DFT results

## alpha-arsenic tritelluride, Bi$_\text{As}$, Wyckoff letter i, multiplicity 4, bonded to 3 Te, mean bond length 2.67 Å
DFT-HSE06 results
shortest Bi–Te separation, defect charge 0: 2.87 Å
off-centre displacement of the Bi atom at charge 0: 0.34 Å